First-principles data

Formula & Space group & Case & Theory & Remark & Formation energy E_f [eV] \\
\hline
ordered GaTe0.125Se0.75S0.125 & P3m1 & neutral Se vacancy (V_{Se}) (site 2 of 6), 48-atom cell, from the pure elements & rVV10 & - & 2.72 \\
Al3BP2As2 & Pmm2 & neutral P-on-B antisite (P_{B}), 72-atom cell, from the pure elements & DFT-PBEsol & doubtful & -0.06 \\
Ti3WAl2C2 & P3m1 & neutral C vacancy (V_{C}) (next to 6 Ti), 32-atom cell, from the pure elements & mBEEF & doubtful: it includes the strain energy of another functional's geometry & 3.00 \\
Ga8PAs6Sb & Pm & neutral As vacancy (site 1 of 6), 32-atom cell, from the pure elements & r²SCAN+SOC & doubtful: it includes the strain energy of another functional's geometry & 3.22 \\
Mo10Si5P & C2 & neutral Mo vacancy (V_{Mo}) (15-fold site), 32-atom cell, from the pure elements & r²SCAN+D3(BJ)-ATM & - & 1.68 \\
SrMnSn & P4/nmm & neutral Sr vacancy (V_{Sr}), 24-atom cell, from the pure elements & r²SCAN+rVV10 & doubtful: it includes the strain energy of another functional's geometry & 3.07 \\
TaRu3B & Pm-3m & neutral Ta interstitial, 40-atom cell, from the pure elements & r²SCAN+SOC & doubtful: it includes the strain energy of another functional's geometry & 4.85 \\
Sc5AlN6 & P-3m1 & neutral O interstitial (O_{i}), 48-atom cell, from the pure elements & DFT-r2SCAN & - & 0.65 \\
CdSnSe2 & P-1 & neutral Sn vacancy (V_{Sn}) (site 1 of 2), 24-atom cell, from the pure elements & DFT-PBEsol & doubtful & 0.90 \\
Sn2Pt3SSe9 & P3m1 & neutral Se-on-Pt antisite (Se_{Pt}) (site 1 of 3), 45-atom cell, from the pure elements & MACE-MPA-0+D3(BJ) (machine-learned potential) & - & 1.53 \\
V2NbTa2C5 & R-3m & neutral Nb-on-vanadium antisite (Nb_{V}), 40-atom cell, from the pure elements & DFT-HSE06 & doubtful: it includes the strain energy of another functional's geometry & -0.43 \\
La2ScFeO6 & P-1 & neutral Li interstitial (Li_{i}), 30-atom cell, from the pure elements & DFT-r2SCAN & not the ground state & 1.78 \\
ordered Sn0.25Si0.25Ge0.5 & P3m1 & neutral Ge-on-Si antisite (Ge_{Si}) (next to 1 Ge and 3 Sn), 32-atom cell, from the pure elements & DFT (LDA) & doubtful: it includes the strain energy of another functional's geometry & -0.13 \\
RbSO2H & C2/m & neutral O vacancy (V_{O}) (site 2 of 3), 40-atom cell, from the pure elements & BEEF-vdW & doubtful: it includes the strain energy of another functional's geometry & 2.65 \\
Sc3Ni4Ge4 & Immm & neutral Ni-on-Ge antisite (Ni_{Ge}) (9-fold site), 33-atom cell, from the pure elements & DFT-PBEsol & - & 1.66 \\
W2MoVTe8 & Imm2 & neutral Te self-interstitial (Te_{i}), 24-atom cell, from the pure elements & rVV10 & - & 2.76 \\